First-principles data

Within DFT (r2SCAN), As substituting for Si at the Σ3 (112)[1-10] symmetric tilt grain boundary in diamond-cubic Si (substituting for Si 0.5 Å from the boundary plane, charge +1, one solute atom per 1.45 nm²) (remark: not checked against measurements; no finite-size charge correction) is found to have a segregation energy from a substitutional site in bulk Si (negative if bound) of -0.09 eV.